Simulation summary

[LDA] KCO2H (Cmcm, #63), (100) facet, 8.8 Å slab: valence band maximum below the vacuum level = 6.84 eV
[mBEEF] ScAlN2 (P3m1, #156), (11-20) facet, 5.0 Å slab: valence band maximum below the vacuum level = 4.56 eV
[BEEF-vdW] InSbTe3 (Pnma, #62), 2D slab, N = 3 layers: valence band maximum below the vacuum level = 5.15 eV
[r²SCAN+D4] In2GaAl2As5 (Imm2, #44), (010) facet, 4.1 Å slab: valence band maximum below the vacuum level = 5.45 eV
[vdW-DF3-opt1] Al2AsSb (P3m1, #156), (11-20) facet, 6.3 Å slab: valence band maximum below the vacuum level = 5.30 eV
[HSE06] Y2S3 (Pnma, #62), (010) facet, 7.7 Å slab: valence band maximum below the vacuum level = 6.50 eV
[HISS] KNaPdSe2 (Cmc21, #36), (110) facet, 7.1 Å slab: valence band maximum below the vacuum level = 4.34 eV
[HSE06] AgF (P63/mmc, #194), (10-10) facet, 7.9 Å slab: valence band maximum below the vacuum level = 6.18 eV
[rev-vdW-DF2] Y2GeCl2, 2D slab: valence band maximum below the vacuum level = 4.67 eV
[r2SCAN] PtSe2Br2, neutral Br vacancy in a sheet, 20-atom cell (remark: doubtful): valence band maximum below the vacuum level = 6.39 eV
[r²SCAN+rVV10] Ag2Cr2SiS6 (C2/m, #12), (010) facet, 15.4 Å slab (remark: not the ground state): valence band maximum below the vacuum level = 5.47 eV
[HSE06] ScInN2 (Pmma, #51), (010) facet, 8.1 Å slab: valence band maximum below the vacuum level = 4.05 eV